neutral aqueous hydrolysis of InCl2(H2O)–SbH2 (a cluster mimicking InSb) at the In–Sb bond, extra explicit H2O: 3, medium: pure water, reaction: hydrolysis; ωB97M-V/C-PCM//B3LYP-D4 (remark: this method missed its lab check; includes the metal's uptake of water; the metal may hold too few waters); Gibbs free energy of the reactant complex relative to the separated reactants at 25 °C: 2.4 kJ/mol; Gibbs energy at 25 °C of the hydrogen-transfer transition state TS1 with respect to the infinitely separated reactants: 134.5 kJ/mol; ΔG(intermediate) vs. separated reactants (bond intact, no new ligand on the metal except H2O, 25 °C): 69.4 kJ/mol; ΔG of TS2 vs. separated reactants (In–Sb cleavage, 25 °C): 70.4 kJ/mol; Gibbs free energy of the product complex relative to the separated reactants at 25 °C: 66.7 kJ/mol
aqueous cleavage of the Hf-N bond of Hf(NH2)3-NHHf(NH2)3 (a cluster model of a nitrogen-rich nitride of Hf) by HF with H3O⁺, pathway with the new ligand coordinating to the metal first, 3 additional explicit waters, preformed etchant complex at 1 mol/L; LC-ωPBE-D3(BJ)/SMD//B3LYP-D4 (remark: this method missed its lab check; includes the metal's uptake of water; the metal may hold too few waters; forms with a further bridge, which can be much lower, were left out); Gibbs free energy of the reactant complex relative to the separated reactants at 25 °C: -620.1 kJ/mol; ΔG of TS1 for Hf-F bond formation at 25 °C with respect to the separate reactants: -599.4 kJ/mol; ΔG(separated reactants → intermediate) at 25 °C, with the bond still intact and a new ligand other than water on the metal: -680.5 kJ/mol; ΔG of TS2 vs. separated reactants (Hf–N cleavage, 25 °C): -633.8 kJ/mol; Gibbs free energy of the product complex relative to the separated reactants at 25 °C: -666.1 kJ/mol
Si–O bond cleavage in SiH(OH)2–OSiH3 (HSQ cluster model) by HF in aqueous solution, associative pathway, 3 additional explicit waters, etchant concentration 1 mol/L; DLPNO-CCSD(T)/CBS//B3LYP-D4 plus ωB97M-V/SMD solvation (remark: this method missed its lab check); Gibbs free energy of the reactant complex relative to the separated reactants at 25 °C: 24.0 kJ/mol; free energy of TS1 (Si–F formation with H transfer) relative to the isolated reactants at 25 °C: 62.4 kJ/mol; G_rel of the 1st intermediate (adduct, T = 25 °C, referenced to separated reactants): 48.3 kJ/mol; ΔG of the second intermediate vs. separated reactants (adduct, 25 °C): 39.1 kJ/mol; Gibbs free energy of the product complex relative to the separated reactants at 25 °C: 12.7 kJ/mol
breaking of the silicon–oxygen bond of Si(OH)3–OB(OH)2, a molecular model of borosilicate glass, by solvent water with the aid of H3PO4, associative pathway, 3 additional explicit waters, etchant concentration 1 mol/L; ωB97M-V/C-PCM//B3LYP-D4 (remark: this method missed its lab check); Gibbs free energy of the reactant complex relative to the separated reactants at 25 °C: 20.1 kJ/mol; ΔG of TS1 for Si-O bond formation at 25 °C with respect to the separate reactants: 67.4 kJ/mol; G_rel of the 1st intermediate (adduct, T = 25 °C, referenced to separated reactants): 55.0 kJ/mol; Gibbs energy ΔG at 25 °C of transition state 2 (2 hydrogen transfers) referenced to infinitely separated reactants: 72.6 kJ/mol; ΔG of the second intermediate vs. separated reactants (adduct, 25 °C): 68.8 kJ/mol; ΔG(TS3, Si–O cleavage + H transfer) vs. separated reactants at 25 °C: 70.8 kJ/mol
attack of OH⁻(aq) that breaks the Ga–O bond of Ga(OH)2(H2O)-OSi(OH)3 (a cluster representing gallium silicate), hydrolysis reaction, 3 additional explicit waters, etchant concentration 1 mol/L; ωB97M-V/C-PCM//B3LYP-D4 (remark: this method missed its lab check; includes the metal's uptake of water; the metal may hold too few waters; forms with a further bridge, which can be much lower, were left out); Gibbs free energy of the reactant complex relative to the separated reactants at 25 °C: -87.4 kJ/mol; Gibbs energy of the transition state relative to the separated reactants (Ga-O breaks and 2 H transfers, 25 °C): -23.7 kJ/mol; Gibbs free energy of the product complex relative to the separated reactants at 25 °C: -68.0 kJ/mol
wet-etch step in which aqueous HF2⁻ breaks the Ge-Si bond of the SiGe cluster model GeH2(SiH3)-SiH3, explicit solvation by 3 extra waters, 1 molar etchant, direct channel, not via an adduct; DLPNO-CCSD(T)/CBS//B3LYP-D4 plus ωB97M-V/SMD solvation (remark: this method missed its lab check); Gibbs free energy of the reactant complex relative to the separated reactants at 25 °C: 31.2 kJ/mol; Gibbs energy of activation Δ‡G at 25 °C referenced to the separated reactants (Ge–F bond making, Ge–Si bond breaking, hydrogen transfer): 178.2 kJ/mol; Gibbs free energy of the product complex relative to the separated reactants at 25 °C: 40.4 kJ/mol
HCl-assisted oxidation by H2O2 in water of the Ge-Si bond in a GeH2(SiH3)-SiH3 cluster representing SiGe, microsolvated by 3 additional waters, 1 M etchant with its components preassociated, oxidation in a single step; LC-ωPBE-D3(BJ)/SMD//B3LYP-D4 (remark: this method missed its lab check); Gibbs free energy of the reactant complex relative to the separated reactants at 25 °C: 28.7 kJ/mol; Gibbs energy of the transition state relative to the separated reactants (Ge-O forms, Si-O forms, Ge-Si breaks, O-O breaks and H transfer, 25 °C): 163.4 kJ/mol; Gibbs free energy of the product complex relative to the separated reactants at 25 °C: -419.1 kJ/mol
water attack on a Si(CH2SiH3)2(OH)-CH2SiH3 cluster representing SiC or SiCO with Si–C bond rupture in aqueous medium, 3 additional explicit water molecules, pure water, direct pathway without an adduct; ωB97M-V/SMD//B3LYP-D4 (remark: this method missed its lab check); Gibbs free energy of the reactant complex relative to the separated reactants at 25 °C: 12.9 kJ/mol; Gibbs energy of the transition state relative to the separated reactants (Si-O forms, Si-C breaks and H transfer, 25 °C): 183.3 kJ/mol; Gibbs free energy of the product complex relative to the separated reactants at 25 °C: -73.9 kJ/mol
the aqueous cleavage of the Si-O bond of Si(OH)2-O in the ring Si(OH)2O(Si(OH)2O) (a cluster model of strained SiO2) by HF2⁻, 3 further explicit waters, etchant at 1 mol/L, associative path; ωB97M-V/C-PCM//B3LYP-D4 (remark: this method missed its lab check); Gibbs free energy of the reactant complex relative to the separated reactants at 25 °C: -6.0 kJ/mol; ΔG of TS1 for Si-F bond formation at 25 °C with respect to the separate reactants: 10.9 kJ/mol; relative Gibbs energy of the intermediate adduct (25 °C, separated reactants taken as zero): -46.9 kJ/mol; G(TS2) − G(separated reactants) for Si–O bond breaking with H transfer at 25 °C: -42.6 kJ/mol; Gibbs free energy of the product complex relative to the separated reactants at 25 °C: -103.8 kJ/mol
aqueous Si(OSiH3)3-OH + H3PO4 + H3O⁺ reaction (Si–O cleavage, SiO2 cluster model), extra explicit H2O: 3, etchant: 1 mol/L, preassociated, mechanism: associative; ωB97M-V/C-PCM//B3LYP-D4 (remark: this method missed its lab check); Gibbs free energy of the reactant complex relative to the separated reactants at 25 °C: 21.1 kJ/mol; free energy of TS1 (Si–O formation with H transfer) relative to the isolated reactants at 25 °C: 65.0 kJ/mol; relative Gibbs energy of the intermediate adduct (25 °C, separated reactants taken as zero): 59.2 kJ/mol; Gibbs free energy of the product complex relative to the separated reactants at 25 °C: 16.0 kJ/mol
wet-etch step in which aqueous OH⁻ breaks the Si-Ge bond of the SiGe cluster model SiH2(OH)-Ge(SiH3)3, explicit solvation by 3 extra waters, 1 molar etchant, direct channel, not via an adduct; LC-ωPBE-D3(BJ)/SMD//B3LYP-D4 (remark: this method missed its lab check); Gibbs free energy of the reactant complex relative to the separated reactants at 25 °C: -11.5 kJ/mol; Gibbs free energy ΔG of transition state 1 (where Si–O forms, Si–Ge breaks and H is transferred) relative to the reactants at infinite separation at 25 °C: 54.1 kJ/mol; Gibbs free energy of the intermediate (bond cleaved, new group on the central atom) relative to the separated reactants at 25 °C: -35.1 kJ/mol; ΔG of TS2 vs. separated reactants (H transfer, 25 °C): -7.3 kJ/mol; Gibbs free energy of the product complex relative to the separated reactants at 25 °C: -69.1 kJ/mol
breaking of the Si–F bond in Si(OH)3-F by aqueous OH⁻, associative pathway, 3 additional explicit waters, etchant concentration 1 mol/L; LC-ωPBE-D3(BJ)/SMD//B3LYP-D4 (remark: this method missed its lab check); Gibbs free energy of the reactant complex relative to the separated reactants at 25 °C: -19.5 kJ/mol; relative Gibbs free energy of TS1 (Si-O bond forming and 2 H transfers, 25 °C, separated reactants set to zero): 28.3 kJ/mol; relative Gibbs energy of the intermediate adduct (25 °C, separated reactants taken as zero): -15.9 kJ/mol; ΔG of TS2 vs. separated reactants (Si–F cleavage, 25 °C): -6.6 kJ/mol; Gibbs free energy of the product complex relative to the separated reactants at 25 °C: -39.5 kJ/mol